Compound, Space group, Theory, Result
RbCaInTe3, "Cmcm, No. 63", r2SCAN+rVV10, quadrupole coupling size (Ca) 1.53 MHz; highest NQR line (Ca) 0.327 MHz; field gradient Vzz (In) -10.3 ×10²¹ V/m²; field gradient's asymmetry (In) 0.54; quadrupole coupling size (In) 192 MHz; highest NQR line (In) 31.3 MHz
ZrTiCSe, "P-6m2, No. 187", r²SCAN, quadrupole coupling size (Ti) 4.28 MHz; highest NQR line (Ti) 0.917 MHz; field gradient Vzz (C) 0.35 ×10²¹ V/m²; field gradient's asymmetry (C) 0.00
Rb2KYbF6, "P21/c, No. 14", r²SCAN, quadrupole coupling size (K) 0.779 MHz; highest NQR line (K) 0.400 MHz
FrCaBiCl6, P312, r2SCAN+rVV10, quadrupole coupling size (Cl) 16.0 MHz; highest NQR line (Cl) 8.22 MHz
NbCuGa, P21/m, r²SCAN, quadrupole coupling size (Cu) 2.19 MHz; highest NQR line (Cu) 1.21 MHz; field gradient Vzz (Ga) 6.52 ×10²¹ V/m²; field gradient's asymmetry (Ga) 0.25; quadrupole coupling size (Ga) 27.0 MHz; highest NQR line (Ga) 13.6 MHz
Ba2OBr2, "Ibam, No. 72", r2SCAN+rVV10, quadrupole coupling size (O) 0.533 MHz; highest NQR line (O) 0.158 MHz; field gradient Vzz (Br) 3.87 ×10²¹ V/m²; field gradient's asymmetry (Br) 0.01; quadrupole coupling size (Br) 28.9 MHz; highest NQR line (Br) 14.4 MHz
RbNaNpCl5, "C2/c, No. 15", r2SCAN+U, quadrupole coupling size (Na) 1.46 MHz; highest NQR line (Na) 0.728 MHz
AlSCl7, Pc, r2SCAN+rVV10, quadrupole coupling size (S) 26.5 MHz; highest NQR line (S) 13.3 MHz
Na2LiTaSe4, "P-42m, No. 111", r2SCAN+rVV10, quadrupole coupling size (Li) 0.043 MHz; highest NQR line (Li) 0.021 MHz; field gradient Vzz (Ta) -3.58 ×10²¹ V/m²; field gradient's asymmetry (Ta) 0.00; quadrupole coupling size (Ta) 274 MHz; highest NQR line (Ta) 58.8 MHz
Na2Pb3HfS6, C2/m, r²SCAN, quadrupole coupling size (Hf) 1017 MHz; highest NQR line (Hf) 218 MHz
K3SrMg2Cl9, "P-3m1, No. 164", r2SCAN+rVV10, quadrupole coupling size (Mg) 0.370 MHz; highest NQR line (Mg) 0.111 MHz
Mg6ZnGa, "I4/mmm, No. 139", r²SCAN, quadrupole coupling size (Ga) 8.83 MHz; highest NQR line (Ga) 4.41 MHz